Calculated properties

With SCAN+rVV10, we obtain for Ba2TaSnO6 (Fm-3m) a volume of 15 Å³/atom.
With r2SCAN meta-GGA, we obtain for Zr3Mg2 (R-3m) (on the lattice of Ti3Mg2) a mean distance to the nearest neighbour of 2.781 Å and a mean distance from the Zr site to its 8 nearest neighbours of 2.952 Å.